First-principles data

Calculations on NaTl2V3F12 in R-3m with HSE06 yield a calculated minimum direct band gap of 3.02 eV and a calculated band gap with SOC of 3.02 eV.
Calculations on SrCa₂P₂O₈ in R-3m with r2SCAN shifted to the HSE06 gap yield a photon energy at which the direct absorption coefficient reaches 1 μm⁻¹ of 7.78 eV, a calculated offset of the absorption onset above the band gap of 0.33 eV, a photon energy at which the direct absorption coefficient reaches 10 μm⁻¹ of 7.93 eV, a direct optical absorption coefficient α at λ = 589 nm of 0.00 per μm and an ideal solar conversion efficiency of a 0.5 micron thick PV cell without phonon-assisted absorption of 0.0 %.
With r2SCAN, we obtain for FeV₂B₂ in Immm a bulk modulus B0 of 260 GPa.
Calculations on C7H7ClN2 in Cc with r2SCAN+rVV10 yield a mean atoms-in-molecules (AIM) charge on C of 0.19 e, a mean atoms-in-molecules (AIM) charge on H of 0.27 e, a mean atoms-in-molecules (AIM) charge on N of -1.24 e and a mean atoms-in-molecules (AIM) charge on Cl of -0.74 e.
With r2SCAN, we obtain for Al₂Au₃Pd₄ in C2/m a R(450 nm) of 49 %, a R(550 nm) of 58 %, a R(633 nm) of 62 % and a R(650 nm) of 63 %.
Calculations on V₂Ca₃Si₄O₁₄ in C2/c with r2SCAN+U yield an average atomic basin volume of calcium from Bader analysis of 12.3 Å^3, an average atomic basin volume of vanadium from Bader analysis of 8.1 Å^3, an average atomic basin volume of silicon from Bader analysis of 2.8 Å^3 and an average atomic basin volume of oxygen from Bader analysis of 14.7 Å^3.
With r2SCAN, we obtain for Ti₃MnSe₆ in R-3 an average atomic basin volume of manganese from Bader analysis of 11.8 Å^3, an average atomic basin volume of titanium from Bader analysis of 10.0 Å^3 and an average atomic basin volume of selenium from Bader analysis of 28.3 Å^3.
Calculations on Ca2RhPt3 in R-3m with r2SCAN (remark: metallic, and in good metals electrons carry most of the heat) yield an electronic thermal conductivity from the Wiedemann–Franz law at 300 K of 48 W/mK, a K/μ of 2.10, a longitudinal elastic wave velocity (vl) of 4.56 km/s, a transverse speed of sound of 2.46 km/s, an average speed of sound of 2.75 km/s, a Debye characteristic temperature of 310 K and a lower limit of lattice thermal conductivity of 0.76 W/mK.
With r2SCAN, we obtain for Ga₁₂NiCe₂ in P4/nbm a number of electrons in occupied 5d states per Ce atom of 2.2, a centre of gravity of the occupied Ce 5d states with respect to the Fermi energy of -2.80 eV, a number of electrons in occupied 4f states per Ce atom of 1.2, a centre of gravity of the occupied Ce 4f states with respect to the Fermi energy of -0.45 eV, a number of electrons in occupied 3d states per Ni atom of 8.9 and a centre of gravity of the occupied Ni 3d states with respect to the Fermi energy of -2.34 eV.
With r2SCAN, we obtain for CaLaPt2 in Fm-3m an absorptive part of the interband relative permittivity at 0.5 eV of 7.5, an absorptive part of the interband relative permittivity at 0.75 eV of 3.4, an absorptive part of the interband relative permittivity at 1 eV of 2.6, an absorptive part of the interband relative permittivity at 1.25 eV of 7.1, an absorptive part of the interband relative permittivity at 1.5 eV of 20 and an absorptive part of the interband relative permittivity at 2 eV of 18.
Calculations on MnBi₂GeS₆ in R3 with r2SCAN yield an average volume per atom of 22.5 A^3/atom.
With r2SCAN, we obtain for Zn₂Ba₃Ge₂ in C2/m a R(450 nm) of 39 %, a R(550 nm) of 43 %, a R(633 nm) of 43 % and a R(650 nm) of 43 %.
Calculations on AlSHSe in Cm with r2SCAN+rVV10 yield an average electron effective mass of 0.43 mₑ.
Calculations on Ni₂SrF₈ in C2 with r2SCAN+U yield a modulus of elasticity in shear of 28.4 GPa, an E of 71.3 GPa, a ν of 0.25, a crystal density of 4.21 g/cm3, a bulk modulus (K) of 47.9 GPa and an elastic anisotropy (universal index) of 1.1.
Calculations on C₁₁H₁₀Cu₂I₂N₂S in P-1 with r2SCAN+rVV10 shifted to the HSE06 gap yield a long-wavelength refractive index of 1.98, an ε∞ of 3.91, a n at 589 nm of 2.08, a birefringence in the long-wavelength limit of 0.307, a birefringence at 589 nm of 0.407 and an Abbe no. of 9.7.
Calculations on Mn3Cr5O16 in Cm with r2SCAN+U yield a worst-axis ρ0λ of 245 ×10⁻¹⁶ Ω m² and a spin polarisation of the current of 100 %.